Compound & Space group & Case & Functional & Formation energy of a surface O vacancy [eV] \\
\hline
Gd₂MoO₆ & I4₁/acd & element: O & r2SCAN+U & 3.33 \\
Ca2BiGaO6 & P21/c & element: O & DFT (r2SCAN) & -0.10 \\
Ba7Ca2Mn3V2O20 & R-3m & element: O, face: (0 1 5) & r2SCAN+U & 2.55 \\
Ra₃SnO₄ & Pmn2₁ & - & DFT (r2SCAN) & 4.09 \\
InB₃O₆ & Ibam & element: O & DFT (r2SCAN) & 4.92 \\
Bi₂Te₂O₅(TeO₃)₂ & P2₁/c & - & DFT (r2SCAN) & 2.25 \\
K₂CdO₂ & Pbcn & - & DFT (r2SCAN) & 3.20 \\
CaV3O8 & C2/m & - & r2SCAN+U & 1.87 \\
Mn4Ta2O9 & P-3c1 & - & r2SCAN+U & 5.62 \\
Ca₆SnO₈ & Fm3̄m & - & DFT (r2SCAN) & 4.03 \\
LiMnSi2O6 & C2/c & element: O, u: Mn 4 & r2SCAN+U with 4 eV on Mn & 1.24 \\
FeTiO₃ & Cc & - & r2SCAN+U & 4.36 \\
BaV₃O₈ & P2₁/m & - & r2SCAN+U & 2.76 \\
CaLaAlO₄ & Cmcm & element: O & DFT (r2SCAN) & 6.21 \\
K₂U₂O₇ & P2₁/c & - & DFT (r2SCAN) & 3.74 \\
Ba₂RuO₃ & Immm & - & DFT (r2SCAN) & 4.40 \\